Calculated properties

Within HSE06 hybrid DFT, W_Ga+F near the a-SiO2/a-InGaZnO4 interface (model 2) (4.0 Å into the a-InGaZnO4 from interface 1) (remark: one site in one model; includes a wider rearrangement of the stack; an unsure charge correction; not checked against measurements) is found to have a passivation reaction energy at the midgap Fermi level of amorphous InGaZnO4, chemical potential set by F2 molecules (negative if exothermic) of -2.23 eV and an energy change on passivation from HF, evolving 1/2 H2, with the Fermi level at midgap of amorphous InGaZnO4 (exothermic < 0) of 0.67 eV.